Calculated properties

formula; symmetry; functional; ΔEf [eV atom⁻¹]
Mg3ZnSi2O8; P-3m1; PBEsol; -2.60